Q: What does HSE06 give for a vacancy–Ge defect pair (Va_N–Ge_Si) in beta-Si₃N₄ (charge 0, spin 1/2, on the N site with 3 Si at a mean 1.73 Å, about Cs symmetry, nucleus: Si with 3 N at 1.71 to 1.73 Å, 3.25 Å from the atom with the most spin) (remark: the isotropic part lacks core polarization)?
A: The Si-29 contact hyperfine constant is -380 MHz and the anisotropic ²⁹Si hyperfine constant b (A∥ = a + 2b) is -28.4 MHz.